First-principles data

ilmenite-type MnNiO3 | hybrid DFT (HSE06) | average volume per atom 9.4 Å³/atom
Ge2SiC (P-4m2, No. 115), at p = 12 GPa | SOGGA11 | average volume per atom 14.9 Å³/atom
Fe2Ni3Ag (P4/mmm, No. 123) | PET-OMat-S (machine-learned potential) | average volume per atom 12.3 Å³/atom
SnGe3C2 (Cm, No. 8), at p = 8 GPa | DFT (LDA) | average volume per atom 14.7 Å³/atom